Simulation summary

r2SCAN+rVV10, against HSE06's band edges gives H_i in OsGa2 (No. 70) a ΔE_form(H_i, q = +1) at the VBM of 1.35 eV.
r2SCAN, against HSE06's band edges predicts that H_i in WN2 (No. 181) has a ΔE_form(H_i, q = +1) at the VBM of -1.24 eV.
r2SCAN, against HSE06's band edges predicts that H_i in Hg2CdSeS2 (No. 36) has a ΔE_form(H_i, q = +1) at the VBM of 0.14 eV.
r2SCAN, against HSE06's band edges predicts that H_i in CaSnO3 (No. 62) has a ΔE_form(H_i, q = +1) at the VBM of -1.96 eV.
r2SCAN, against HSE06's band edges predicts that H_i in RhSe2 (No. 62) has a ΔE_form(H_i, q = +1) at the VBM of 0.87 eV.
r2SCAN, against HSE06's band edges predicts that H_i in Re6GaAs13 (No. 160) has a ΔE_form(H_i, q = +1) at the VBM of 0.82 eV.
the study of a defect (r2SCAN+rVV10, against HSE06's band edges) gives interstitial H in Cs2SeS (P21/c) a ΔE_form(H_i, q = +1) at the VBM of 0.13 eV and an energy of formation of the defect with the Fermi energy at the gap centre, in the growth limit that favours it of 0.77 eV.
r2SCAN+rVV10, against HSE06's band edges gives H_i in Cu2MgGeSe4 (No. 121) a ΔE_form(H_i, q = +1) at the VBM of 1.12 eV.
r2SCAN+rVV10, against HSE06's band edges gives interstitial H in AgIn3As2S2 (P-4m2) a ΔE_form(H_i, q = +1) at the VBM of 0.56 eV.
the study of a defect (r2SCAN+rVV10, against HSE06's band edges) gives H_i in PbSnI6 (No. 164) a ΔE_form(H_i, q = +1) at the VBM of 0.55 eV.
r2SCAN, against HSE06's band edges gives H_i in Sr3LaAlNb4SiO14 (No. 4) a ΔE_form(H_i, q = +1) at the VBM of 1.61 eV.
the study of a defect (r2SCAN+rVV10, against HSE06's band edges) gives H_i in CsAs2Se3 (No. 62) a ΔE_form(H_i, q = +1) at the VBM of 0.43 eV and an energy of formation of the defect with the Fermi energy at the gap centre, in the growth limit that favours it of 1.24 eV.
the study of a defect (r2SCAN, against HSE06's band edges) gives H_i in ZnIr2S4 (No. 62) a ΔE_form(H_i, q = +1) at the VBM of 0.72 eV and an energy of formation of the defect with the Fermi energy at the gap centre, in the growth limit that favours it of 1.30 eV.
r2SCAN, against HSE06's band edges gives H_i in BiCuOTe (No. 129) a ΔE_form(H_i, q = +1) at the VBM of 1.39 eV.
r2SCAN+rVV10, against HSE06's band edges predicts that H_i in α-SnO (No. 129) has a ΔE_form(H_i, q = +1) at the VBM of 1.74 eV.
r2SCAN+rVV10, against HSE06's band edges predicts that interstitial H in HgCd4Te5 (R3m) has a ΔE_form(H_i, q = +1) at the VBM of 0.95 eV.
r2SCAN+rVV10, against HSE06's band edges predicts that interstitial H in SbTe2F6 (P-1) has a ΔE_form(H_i, q = +1) at the VBM of 0.20 eV.
r2SCAN+rVV10, against HSE06's band edges predicts that H_i in Mg5Sn2Se3I8 (No. 164) has a ΔE_form(H_i, q = +1) at the VBM of 1.42 eV.
r2SCAN, against HSE06's band edges gives H_i in DyZnAsO (No. 186) a ΔE_form(H_i, q = +1) at the VBM of 1.50 eV.
the study of a defect (r2SCAN+rVV10, against HSE06's band edges) predicts that H_i in TlDy4In3Se8 (No. 187) has a ΔE_form(H_i, q = +1) at the VBM of 1.91 eV and an energy of formation of the defect with the Fermi energy at the gap centre, in the growth limit that favours it of 1.20 eV.
r2SCAN, against HSE06's band edges gives H_i in BaAgCuTe2 (No. 129) a ΔE_form(H_i, q = +1) at the VBM of 1.39 eV.
r2SCAN+rVV10, against HSE06's band edges predicts that H_i in AgCd2GaSe2S2 (No. 8) has a ΔE_form(H_i, q = +1) at the VBM of 0.31 eV.
r2SCAN+rVV10, against HSE06's band edges gives H_i in SnSb2I2 (No. 164) a ΔE_form(H_i, q = +1) at the VBM of 1.58 eV.
the study of a defect (r2SCAN, against HSE06's band edges) gives interstitial H in NdTm3S6 (P21/m) a ΔE_form(H_i, q = +1) at the VBM of 0.23 eV and an energy of formation of the defect with the Fermi energy at the gap centre, in the growth limit that favours it of 1.13 eV.